compound	space group	case	theory	remark	result	experimental value
Cd₂HgTe₃	No. 36	Te_Hg	r2SCAN+rVV10 with HSE06 band edges	-	transition level above valence band (+2/+1) 0.03 eV; transition level below conduction band (+2/+1) 1.03 eV; transition level above valence band (+1/0) 0.25 eV; transition level below conduction band (+1/0) 0.81 eV; transition level above valence band (0/-2) 1.04 eV; transition level below conduction band (0/-2) 0.02 eV	-
AuLaBaSeS₂	No. 63	Zr_La	r2SCAN+rVV10 with HSE06 band edges	further charges may be stable	transition level above valence band (+1/0) 1.76 eV; transition level below conduction band (+1/0) 0.67 eV	-
In2TiO5	Pnma	In vacancy, site 4c at 0.1 0.25 0.08	HSE06	further charges may be stable	transition level above valence band (+3/+2) 0.74 eV; transition level below conduction band (+3/+2) 2.95 eV; transition level above valence band (+2/+1) 1.39 eV; transition level below conduction band (+2/+1) 2.31 eV; transition level above valence band (+1/-1) 1.45 eV; transition level below conduction band (+1/-1) 2.24 eV	-
SrCuInS3	P21/m	F on S's site, site 2e at 0.56 0.25 0.84	r2SCAN with HSE06 band edges	-	transition level above valence band (-1/-3) 1.65 eV; transition level below conduction band (-1/-3) 0.01 eV	-
Ca₄GeP₄	No. 137	C_P	r2SCAN with HSE06 band edges	further charges may be stable	transition level above valence band (+2/0) 0.17 eV; transition level below conduction band (+2/0) 0.64 eV; transition level above valence band (0/-1) 0.65 eV; transition level below conduction band (0/-1) 0.16 eV	-
GeAs2O4	P21/c	Ga on Ge's site	DD-RSH-CAM	-	transition level above valence band (+1/0) 2.38 eV; transition level below conduction band (+1/0) 2.61 eV; transition level above valence band (0/-1) 2.59 eV; transition level below conduction band (0/-1) 2.41 eV	-
La₂SiO₅	No. 15	F_O, crystallographic site 4e, x/a = 0, y/b = 0.25, z/c = 0.25	r2SCAN with HSE06 band edges	-	transition level above valence band (+1/0) 4.97 eV; transition level below conduction band (+1/0) 0.59 eV	-
Ta₂CdBa₃O₉	No. 164	Ba_Cd	DD-RSH-CAM	-	transition level above valence band (+2/0) 2.10 eV; transition level below conduction band (+2/0) 4.19 eV	-
wurtzite GaN	-	Mn_Ga-S_N pair	HSE06	-	transition level above valence band (+2/+1) 0.30 eV; transition level below conduction band (+2/+1) 2.90 eV; transition level above valence band (+1/0) 1.20 eV; transition level below conduction band (+1/0) 2.00 eV	-
HgCu₂GeSeS₃	No. 8	Al_Ge	r2SCAN with HSE06 band edges	-	transition level above valence band (0/-1) 0.04 eV; transition level below conduction band (0/-1) 0.90 eV	-
w-AlN	-	O_N-V_Al pair	PBE0	-	transition level above valence band (+1/0) 1.57 eV; transition level above valence band (0/-1) 2.32 eV; transition level above valence band (-1/-2) 2.80 eV	-
half-Heusler PdYSb	-	Hᵢ	r2SCAN with HSE06 band edges	-	transition level above valence band (0/-1) 0.01 eV; transition level below conduction band (0/-1) 0.42 eV	-
Bi₁₂SiO₂₀	No. 197	P_Si	HSE06	-	transition level above valence band (+1/0) 3.61 eV; transition level below conduction band (+1/0) 0.00 eV	-
Bi₂BaB₄O₁₀	No. 14	Oᵢ	HSE06	-	transition level above valence band (+2/+1) 0.53 eV; transition level below conduction band (+2/+1) 4.17 eV; transition level above valence band (+1/0) 0.84 eV; transition level below conduction band (+1/0) 3.86 eV; transition level above valence band (0/-2) 2.12 eV; transition level below conduction band (0/-2) 2.57 eV	-
Al₂MgS₄	No. 62	Mg_Al, 4a (0, 0, 0)	DD-RSH-CAM	further charges may be stable	transition level above valence band (0/-1) 0.77 eV; transition level below conduction band (0/-1) 3.96 eV	-
Ag2Ga2TeS3	C2	Te vacancy	HSE06	-	transition level above valence band (+2/0) 0.99 eV; transition level below conduction band (+2/0) 0.92 eV; transition level above valence band (0/-1) 1.25 eV; transition level below conduction band (0/-1) 0.67 eV; transition level above valence band (-1/-2) 1.67 eV; transition level below conduction band (-1/-2) 0.25 eV	-
alpha-quartz SiO₂	-	Ga_Si-P_Si pair	r2SCAN	-	transition level above valence band (+1/0) -0.03 eV	-
double perovskite SmSr₂SbO₆	-	N_O, crystallographic site 4e, x/a = 0.27, y/b = 0.69, z/c = 0.04	HSE06	further charges may be stable; 4f levels left out	transition level above valence band (+3/+2) 0.40 eV; transition level below conduction band (+3/+2) 5.23 eV; transition level above valence band (+2/0) 1.55 eV; transition level below conduction band (+2/0) 4.08 eV; transition level above valence band (0/-1) 2.40 eV; transition level below conduction band (0/-1) 3.22 eV	-
PdRb₃H₅	No. 127	Hᵢ	r2SCAN with HSE06 band edges	-	transition level above valence band (+1/0) 2.29 eV; transition level below conduction band (+1/0) 1.51 eV; transition level above valence band (0/-1) 2.42 eV; transition level below conduction band (0/-1) 1.38 eV	-
Cu₂SrGeSe₄	No. 40	Sb_Ge	HSE06	-	transition level above valence band (+1/0) 0.77 eV; transition level below conduction band (+1/0) 0.93 eV; transition level above valence band (0/-1) 1.18 eV; transition level below conduction band (0/-1) 0.52 eV	-
ZnS	No. 156	Li_Zn, 1b site (1/3, 2/3, 0.13)	r2SCAN with HSE06 band edges	further charges may be stable	transition level above valence band (0/-1) 0.42 eV; transition level below conduction band (0/-1) 2.96 eV	ZnS (phase not stated): defect level above the valence band = 150 meV (for Li, acceptor)
W₂SeS₃	No. 187	V_S, 2g site at (0, 0, 0.31)	r2SCAN+rVV10 with HSE06 band edges	-	transition level above valence band (0/-1) 1.07 eV; transition level below conduction band (0/-1) 0.35 eV; transition level above valence band (-1/-2) 1.24 eV; transition level below conduction band (-1/-2) 0.19 eV	-
Zn₇P₁₀	No. 43	V_Zn, 16b site (0.11, 0.29, 0.67)	r2SCAN with HSE06 band edges	further charges may be stable	transition level above valence band (-1/-2) 0.90 eV; transition level below conduction band (-1/-2) 1.21 eV	-
Ga2GeSe	I-42d	Ge on Se's site	r2SCAN with HSE06 band edges	further charges may be stable	transition level above valence band (0/-1) 0.28 eV; transition level below conduction band (0/-1) 0.92 eV; transition level above valence band (-1/-2) 0.55 eV; transition level below conduction band (-1/-2) 0.65 eV	-
Zr₃Ba₄O₁₀	No. 139	V_Zr, crystallographic site 4e, x/a = 0, y/b = 0, z/c = 0.14	r2SCAN with HSE06 band edges	further charges may be stable	transition level above valence band (0/-2) 1.40 eV; transition level below conduction band (0/-2) 3.29 eV; transition level above valence band (-3/-4) 1.88 eV; transition level below conduction band (-3/-4) 2.80 eV	-
wurtzite BeO	No. 186	V_Be-V_Be pair	HSE06	v_Be–v_Be can rearrange into a lower defect	transition level above valence band (0/-1) 1.83 eV; transition level below conduction band (0/-1) 7.75 eV; transition level above valence band (-1/-2) 2.41 eV; transition level below conduction band (-1/-2) 7.17 eV	-
SnCdF₆	No. 148	Hᵢ	DD-RSH-CAM	further charges may be stable	transition level above valence band (+1/-1) 8.58 eV; transition level below conduction band (+1/-1) 1.76 eV	-
YAM (Al₂Y₄O₉)	-	Oᵢ	r2SCAN with HSE06 band edges	further charges may be stable	transition level above valence band (+2/+1) 0.43 eV; transition level below conduction band (+2/+1) 5.60 eV; transition level above valence band (+1/0) 1.10 eV; transition level below conduction band (+1/0) 4.93 eV; transition level above valence band (0/-2) 2.30 eV; transition level below conduction band (0/-2) 3.74 eV	-
CuMgAs	No. 129	Ni_Mg	r2SCAN with HSE06 band edges	-	transition level above valence band (0/-1) 0.10 eV; transition level below conduction band (0/-1) 0.13 eV; transition level above valence band (-1/-2) 0.10 eV; transition level below conduction band (-1/-2) 0.12 eV	-
Mg₂SeS	No. 166	N_Se	r2SCAN with HSE06 band edges	further charges may be stable	transition level above valence band (0/-1) 0.14 eV; transition level below conduction band (0/-1) 2.75 eV	-
M'-LuTaO4	P2/c	Ta on Lu's site	HSE06	-	transition level above valence band (+2/+1) 4.03 eV; transition level below conduction band (+2/+1) 1.72 eV; transition level above valence band (+1/0) 4.94 eV; transition level below conduction band (+1/0) 0.81 eV; transition level above valence band (0/-1) 4.98 eV; transition level below conduction band (0/-1) 0.77 eV	-
CdSiP2	I-42d	P vacancy	r2SCAN with HSE06 band edges	further charges may be stable	transition level above valence band (+3/+1) 0.26 eV; transition level below conduction band (+3/+1) 1.76 eV; transition level above valence band (+1/0) 0.83 eV; transition level below conduction band (+1/0) 1.19 eV; transition level above valence band (0/-1) 1.07 eV; transition level below conduction band (0/-1) 0.94 eV	-